Simulation summary

GGA-PBEsol run on Ru2FePb (space group Fm-3m) (remark: doubtful) finished: density of states within about 0.2 eV of the Fermi level = 0.565 states/eV per atom, spin polarisation near the Fermi level = 51.37 %
LDA run on Ge4 Nb1 Ti1(110) slab (space group F222), 6.5 Å thick finished: density of states within about 0.2 eV of the Fermi level = 0.526 states/eV per atom
LDA run on WTiSi2 (space group P-6m2), (010) surface, 5.9 Å film finished: density of states within about 0.2 eV of the Fermi level = 0.917 states/eV per atom
LDA run on Al6 Cu1(100) slab (space group C2/m), 5.6 Å thick finished: density of states within about 0.2 eV of the Fermi level = 0.512 states/eV per atom
GGA-PBEsol run on Ag3 In1, (10-10)-oriented film, ~8 Å thick, outermost In replaced by Sn (remark: doubtful) finished: density of states within about 0.2 eV of the Fermi level = 0.339 states/eV per atom
WC run on TiSi (space group Cmmm), (010) surface, 6.3 Å film finished: density of states within about 0.2 eV of the Fermi level = 0.749 states/eV per atom
LDA run on face-centered tetragonal In(001) slab, 11.3 Å thick finished: density of states within about 0.2 eV of the Fermi level = 0.531 states/eV per atom
GGA-PBEsol run on Cd1 O2 Zn1(110) slab (space group P4/mmm), 6.8 Å thick finished: density of states within about 0.2 eV of the Fermi level = 0.080 states/eV per atom
GGA-PBEsol run on Ga3 Lu1, (111)-oriented film, with a thickness of about 10 Å (remark: doubtful) finished: density of states within about 0.2 eV of the Fermi level = 0.431 states/eV per atom
GGA-PBEsol run on ZrB2, (11-20) film, about 8 Å thick finished: density of states within about 0.2 eV of the Fermi level = 0.439 states/eV per atom
GGA-PBE run on antifluorite Mg2Pb (remark: doubtful) finished: density of states within about 0.2 eV of the Fermi level = 0.117 states/eV per atom
GGA-PBE run on Ag1 Al1 Co1(110) slab (space group I4mm), 12.2 Å thick finished: density of states within about 0.2 eV of the Fermi level = 0.682 states/eV per atom
GGA-PBE run on Bi1 Na1, (110)-oriented film, approximately 7 Å thick, {100} in cubic notation, with lead replacing the outermost sodium (remark: doubtful) finished: density of states within about 0.2 eV of the Fermi level = 0.557 states/eV per atom
WC run on Se1 Te1 Zr1 (space group P3m1), nanosheet, 3L finished: density of states within about 0.2 eV of the Fermi level = 0.257 states/eV per atom
GGA-PBE run on WC-type NbN(11-20) slab, 4.4 Å thick finished: density of states within about 0.2 eV of the Fermi level = 0.942 states/eV per atom
LDA run on Ta2NbC3 (space group Immm), (010) surface, 4.4 Å film (remark: doubtful) finished: density of states within about 0.2 eV of the Fermi level = 0.370 states/eV per atom